DFT results

GGA-PBEsol predicts that Ge3C (P3m1, no. 156) (+1.5% shear deformation between [1-100] and [0001]) has a mean distance to the nearest neighbour of 2.116 Å, a shortest distance from Ge to its first shell of neighbours of 1.981 Å and a longest distance from Ge to its first shell of neighbours of 2.455 Å.